formula & symmetry & case & theory & remark & formation energy with Fermi level in mid gap [eV] \\
\hline
Ag4CdSi2S7 & Cc, no. 9 & point defect Va_Ag, at (0.22, 0.3, 0.08) on Wyckoff site 4a, growth optimized to form this defect & r²SCAN with HSE06 band edges & further charges may be stable & -0.04 \\
Sm2Ti2O5S2 & I4/mmm, no. 139 & point defect N_O, 8g site at (0, 0.5, 0.1), under growth conditions most favorable to the defect & r²SCAN with HSE06 band edges & - & 1.31 \\
Sc2(CN2)3 & R-3c & interstitial Cu, in the growth that favours it most & r²SCAN with HSE06 band edges & - & 1.20 \\
SrGa12O19 & P63/mmc & O vacancy, site 6h at 0.82 0.64 0.25, in the growth that favours it most & r²SCAN with HSE06 band edges & further charges may be stable; By its imaginary polar vibration the perfect crystal would distort at 0 K, and these numbers are for the undistorted form & -0.25 \\